{"compound": "alpha-Al2O3", "system": "Hf replacing Al adjacent to C replacing Al, charge +1, spin 1/2, about C3 symmetry, nucleus: Al with 6 O at 1.77 to 2.21 Å, 3.0 Å from the atom with the most spin, mean of 3 alike", "method": "PBEsol on HSE06 geometries", "remark": "this charge is never the stable one; the sign means little, as η is near 1", "²⁷Al C_Q [MHz]": -6.95}
{"compound": "wurtzite AlN", "space_group": "P63mc, No. 186", "system": "Ge replacing Al adjacent to B replacing Al, charge 0, spin 1/2, about C1 symmetry, nucleus: Al with 4 N at 1.88 to 1.90 Å, 6.12 Å from the atom with the most spin", "method": "PBEsol on HSE06 geometries", "remark": "this charge is never the stable one", "²⁷Al C_Q [MHz]": 2.13, "∫(ρ↑ − ρ↓) dV over the atom's Voronoi cell [electrons]": 0.014}
{"compound": "β-Si3N4", "space_group": "P63/m, No. 176", "system": "Hf replacing Si adjacent to Al replacing Si, charge 0, spin 1/2, about Cs symmetry, nucleus: Al with 4 N at 1.79 to 1.86 Å, part of the defect, 1.86 Å from the atom with the most spin", "method": "DD-PBE0 on HSE06 geometries", "²⁷Al C_Q [MHz]": -9.11, "∫(ρ↑ − ρ↓) dV over the atom's Voronoi cell [electrons]": -0.002}